Calculated properties

MgPd2Zn3 (C2/c)
functional: r²SCAN
absorption cross section per particle volume (C_abs/V) for a small sphere immersed in water, 400 to 700 nm: 23 μm²/μm³
absorption cross section per particle volume (C_abs/V) for a small sphere immersed in water, 700 to 1350 nm: 3.6 μm²/μm³

TiCuAu2 (Pmmn)
functional: r²SCAN
absorption cross section per particle volume (C_abs/V) for a small sphere immersed in water, 400 to 700 nm: 14 μm²/μm³
absorption cross section per particle volume (C_abs/V) for a small sphere immersed in water, 700 to 1350 nm: 5.4 μm²/μm³

TiAl5 (Cmmm)
functional: r²SCAN
absorption cross section per particle volume (C_abs/V) for a small sphere immersed in water, 400 to 700 nm: 9.1 μm²/μm³
absorption cross section per particle volume (C_abs/V) for a small sphere immersed in water, 700 to 1350 nm: 3.4 μm²/μm³

Mg14NiGa (Amm2)
functional: r²SCAN
absorption cross section per particle volume (C_abs/V) for a small sphere immersed in water, 400 to 700 nm: 6.3 μm²/μm³
absorption cross section per particle volume (C_abs/V) for a small sphere immersed in water, 700 to 1350 nm: 1.8 μm²/μm³

ScPtZnAl (F-43m)
functional: r²SCAN
absorption cross section per particle volume (C_abs/V) for a small sphere immersed in water, 400 to 700 nm: 18 μm²/μm³
absorption cross section per particle volume (C_abs/V) for a small sphere immersed in water, 700 to 1350 nm: 2.5 μm²/μm³

CaLaPtCu (F-43m)
functional: r²SCAN
absorption cross section per particle volume (C_abs/V) for a small sphere immersed in water, 400 to 700 nm: 21 μm²/μm³
absorption cross section per particle volume (C_abs/V) for a small sphere immersed in water, 700 to 1350 nm: 11 μm²/μm³

AcNiZn (P-6m2)
functional: r²SCAN
absorption cross section per particle volume (C_abs/V) for a small sphere immersed in water, 400 to 700 nm: 15 μm²/μm³
absorption cross section per particle volume (C_abs/V) for a small sphere immersed in water, 700 to 1350 nm: 4.2 μm²/μm³

Ca4CuAg3 (Pmm2)
functional: r²SCAN
absorption cross section per particle volume (C_abs/V) for a small sphere immersed in water, 400 to 700 nm: 41 μm²/μm³
absorption cross section per particle volume (C_abs/V) for a small sphere immersed in water, 700 to 1350 nm: 5.9 μm²/μm³